DFT results

When Pb<sub>4</sub>PdPtCa<sub>2</sub> (space group #38) is calculated with r2SCAN, the formation energy is -0.58 eV/atom.
We ran mBEEF on Sn<sub>2</sub>In<sub>3</sub>PtSr<sub>3</sub> (space group #189) (remark: doubtful: it includes the strain energy of another functional's geometry) and found that its formation energy is -0.68 eV/atom.
When Cd<sub>4</sub>S<sub>2</sub>SeTe (space group #160) is calculated with PET-OMat-S (machine-learned potential), the formation energy is -0.42 eV/atom.
We ran r2SCAN on Ru<sub>6</sub>TiSi<sub>5</sub> (space group #65) and found that its formation energy is -0.75 eV/atom.
When Sn<sub>4</sub>TaS<sub>6</sub>Se<sub>4</sub> (space group #156) is calculated with BEEF-vdW, the formation energy is -0.46 eV/atom.
We ran r2SCAN on CrTi<sub>3</sub>HfC<sub>5</sub> (space group #160) and found that its formation energy is -0.76 eV/atom.
When TiVSTe3 (space group P3m1) is calculated with rVV10, the formation energy is -0.61 eV/atom.
When Sn<sub>4</sub>CuMnSc<sub>2</sub> (space group #38) is calculated with SevenNet-l3i5 (machine-learned potential), the formation energy is -0.26 eV/atom.